{"compound": "brannerite-type copper metavanadate", "space_group": "C2/m", "method": "r2SCAN meta-GGA", "me* at 5° from a [m_e]": 10, "electron m* (∥ b) [m_e]": 23, "electron mass 5° off the ab-plane normal [m_e]": 28}